DFT results

At the r2SCAN shifted to the HSE06 gap level, BaTiF6 (barium hexafluorotitanate) [#166] shows a direct absorption onset at α = 1 μm⁻¹ of 6.92 eV, a calculated absorption edge offset above Eg of 0.20 eV, a direct absorption onset at α = 10 μm⁻¹ of 7.13 eV, a direct-transition absorption coefficient α(589 nm) of 0.00 per μm and a theoretical maximum power conversion efficiency of a 0.5 μm thick solar cell from direct absorption of 0.0 %.

At the r2SCAN+rVV10 shifted to the HSE06 gap level, C5H5ON3 [#2] shows a direct absorption onset at α = 1 μm⁻¹ of 4.14 eV, a calculated absorption edge offset above Eg of 0.43 eV, a direct absorption onset at α = 10 μm⁻¹ of 4.90 eV, a direct-transition absorption coefficient α(589 nm) of 0.00 per μm and a theoretical maximum power conversion efficiency of a 0.5 μm thick solar cell from direct absorption of 0.1 %.

According to r2SCAN+U shifted to the HSE06 gap, BiCoO(AsO4) [#2] has a direct absorption onset at α = 1 μm⁻¹ of 4.19 eV, a calculated absorption edge offset above Eg of 0.16 eV, a direct absorption onset at α = 10 μm⁻¹ of 4.80 eV, a direct-transition absorption coefficient α(589 nm) of 0.00 per μm and a theoretical maximum power conversion efficiency of a 0.5 μm thick solar cell from direct absorption of 0.0 %.

At the r2SCAN+rVV10 shifted to the HSE06 gap level, K2TbTmS4 [#10] (remark: 4f levels left out) shows a direct absorption onset at α = 1 μm⁻¹ of 3.90 eV, a calculated absorption edge offset above Eg of 0.69 eV, a direct absorption onset at α = 10 μm⁻¹ of 4.01 eV, a direct-transition absorption coefficient α(589 nm) of 0.00 per μm and a theoretical maximum power conversion efficiency of a 0.5 μm thick solar cell from direct absorption of 0.2 %.

According to r2SCAN shifted to the HSE06 gap, Na2Zn3(SeO3)4 [C2/c] has a direct absorption onset at α = 1 μm⁻¹ of 5.26 eV, a calculated absorption edge offset above Eg of 0.15 eV, a direct absorption onset at α = 10 μm⁻¹ of 5.32 eV, a direct-transition absorption coefficient α(589 nm) of 0.00 per μm and a theoretical maximum power conversion efficiency of a 0.5 μm thick solar cell from direct absorption of 0.0 %.

At the r2SCAN+rVV10 shifted to the HSE06 gap level, C7H19Cl2CuN3 [#2] shows a direct absorption onset at α = 1 μm⁻¹ of 3.40 eV, a calculated absorption edge offset above Eg of 0.02 eV, a direct absorption onset at α = 10 μm⁻¹ of 3.41 eV, a direct-transition absorption coefficient α(589 nm) of 0.00 per μm and a theoretical maximum power conversion efficiency of a 0.5 μm thick solar cell from direct absorption of 0.8 %.

According to r2SCAN+rVV10 shifted to the HSE06 gap, alpha-Bi2O2(SeO3) [#39] has a direct absorption onset at α = 1 μm⁻¹ of 4.29 eV, a calculated absorption edge offset above Eg of 0.23 eV, a direct absorption onset at α = 10 μm⁻¹ of 4.78 eV, a direct-transition absorption coefficient α(589 nm) of 0.00 per μm and a theoretical maximum power conversion efficiency of a 0.5 μm thick solar cell from direct absorption of 0.0 %.

According to r2SCAN+U shifted to the HSE06 gap, Na2Sc2VO6 [#12] has a direct absorption onset at α = 1 μm⁻¹ of 3.17 eV, a calculated absorption edge offset above Eg of 0.10 eV, a direct absorption onset at α = 10 μm⁻¹ of 4.76 eV, a direct-transition absorption coefficient α(589 nm) of 0.00 per μm and a theoretical maximum power conversion efficiency of a 0.5 μm thick solar cell from direct absorption of 1.6 %.

At the r2SCAN+rVV10 shifted to the HSE06 gap level, KCdScCl6 [#163] shows a direct absorption onset at α = 1 μm⁻¹ of 5.28 eV, a calculated absorption edge offset above Eg of 0.00 eV, a direct absorption onset at α = 10 μm⁻¹ of 5.63 eV, a direct-transition absorption coefficient α(589 nm) of 0.00 per μm and a theoretical maximum power conversion efficiency of a 0.5 μm thick solar cell from direct absorption of 0.0 %.

According to r2SCAN+rVV10 shifted to the HSE06 gap, C13H9BrF3N [#11] has a direct absorption onset at α = 1 μm⁻¹ of 3.76 eV, a calculated absorption edge offset above Eg of 0.09 eV, a direct absorption onset at α = 10 μm⁻¹ of 4.01 eV, a direct-transition absorption coefficient α(589 nm) of 0.00 per μm and a theoretical maximum power conversion efficiency of a 0.5 μm thick solar cell from direct absorption of 0.4 %.

According to r2SCAN+U shifted to the HSE06 gap, MnAsO4·H2O [C2/c] has a direct absorption onset at α = 1 μm⁻¹ of 3.95 eV, a calculated absorption edge offset above Eg of 0.14 eV, a direct absorption onset at α = 10 μm⁻¹ of 4.85 eV, a direct-transition absorption coefficient α(589 nm) of 0.00 per μm and a theoretical maximum power conversion efficiency of a 0.5 μm thick solar cell from direct absorption of 0.1 %.

According to r2SCAN shifted to the HSE06 gap, La2(SO4)3 [R-3c] has a direct absorption onset at α = 1 μm⁻¹ of 7.51 eV, a calculated absorption edge offset above Eg of 0.07 eV, a direct absorption onset at α = 10 μm⁻¹ of 7.57 eV, a direct-transition absorption coefficient α(589 nm) of 0.00 per μm and a theoretical maximum power conversion efficiency of a 0.5 μm thick solar cell from direct absorption of 0.0 %.